Computed values

Task: estimate the PBEsol result for tetragonal ordered CuGa$_{0.5}$Al$_{0.5}$Se$_{2}$ (I$\bar{4}$, tetragonal) (uniaxial strain ε = -1.5% along [100]).
Answer: hole mass (harmonic mean over directions) 0.201 m_e, energy relative to the unstrained cell 0.793 meV/atom and uniaxial stress, positive in tension -0.761 GPa

Task: estimate the PBE result for tetragonal Zr$_{3}$Si$_{5}$C$_{8}$ (P$\bar{4}$, tetragonal) (biaxially strained by +1.5% in the (100) plane, cell otherwise fixed).
Answer: hole mass (harmonic mean over directions) 0.765 m_e

Q: What does r2SCAN give for monoclinic ordered Mg$_{0.375}$Zn$_{0.625}$O (Pm, monoclinic) (uniaxial strain ε = -1% along [001])?
A: The hole mass (harmonic mean over directions) is 0.969 m_e, the energy relative to the unstrained cell is 0.448 meV/atom and the uniaxial stress, positive in tension is -1.157 GPa.

Task: estimate the PBE+D3(BJ) result for rhombohedral BiAlO$_{3}$ (R3m, rhombohedral) (+1.5% (0001) biaxial strain).
Answer: hole mass (harmonic mean over directions) 1.399 m_e, energy relative to the unstrained cell 5.199 meV/atom and mean in-plane stress, positive in tension 5.193 GPa

Q: What does r2SCAN give for PbSrTiZrO6 (F-43m) (remark: doubtful)?
A: The hole mass (harmonic mean over directions) is 1.457 m_e.

Task: estimate the rev-vdW-DF2 result for monoclinic ordered GeS$_{0.5}$Te$_{0.5}$ (Cm, monoclinic) (uniaxial strain ε = -1.2% along [100]) (remark: doubtful).
Answer: hole mass (harmonic mean over directions) 0.208 m_e

Q: What does PBE give for Li6ZnCl8 (Fm-3m) (remark: doubtful)?
A: The hole mass (harmonic mean over directions) is 1.642 m_e.

Q: What does PBE give for rhombohedral LiBiO$_{2}$ (R$\bar{3}$m, rhombohedral)?
A: The hole mass (harmonic mean over directions) is 1.204 m_e.

Task: estimate the vdW-DF-cx result for monoclinic GaLuO$_{3}$ (Cm, monoclinic) (remark: doubtful: the cells may differ in a second way, such as a distortion that only some of them made, so their differences needn't come from the stated change).
Answer: hole mass (harmonic mean over directions) 2.992 m_e

Task: estimate the PBE result for rhombohedral ordered Mg$_{0.2}$Zn$_{0.8}$S (R3m, rhombohedral) (+1% (0001) biaxial strain).
Answer: hole mass (harmonic mean over directions) 0.442 m_e

Q: What does PBEsol give for orthorhombic SiO$_{2}$ (Pna2$_{1}$, orthorhombic) (remark: doubtful)?
A: The hole mass (harmonic mean over directions) is 2.500 m_e.

Q: What does PBE give for rhombohedral YCrO$_{3}$ (R3c, rhombohedral) (remark: doubtful)?
A: The hole mass (harmonic mean over directions) is 6.129 m_e.

Task: estimate the WC result for Ge3Si3N8 (Pm).
Answer: hole mass (harmonic mean over directions) 1.186 m_e

Q: What does PW91 give for monoclinic ordered K$_{0.5}$Na$_{0.5}$H$_{2}$N (Pm, monoclinic) (under 4.5 GPa pressure) (remark: doubtful)?
A: The hole mass (harmonic mean over directions) is 1.098 m_e.

Q: What does PBEsol give for rhombohedral ordered Ge$_{2.5}$Si$_{0.5}$N$_{4}$ (R$\bar{3}$m, rhombohedral)?
A: The hole mass (harmonic mean over directions) is 0.756 m_e.

Task: estimate the r2SCAN result for rhombohedral LaScB$_{2}$S$_{6}$ (R$\bar{3}$, rhombohedral).
Answer: hole mass (harmonic mean over directions) 0.721 m_e